Calculated properties

According to AM05, monoclinic PbTlI2Br (space group P2_1/m, monoclinic) (remark: doubtful: it includes the strain energy of another functional's geometry) has a total energy with respect to the Pmmm structure of -42.85 meV atom⁻¹.

At the revPBE level, CsPbI2Br (space group P4/mmm) (remark: doubtful: it includes the strain energy of another functional's geometry) shows a total energy with respect to the Pmmm structure of -34.89 meV atom⁻¹.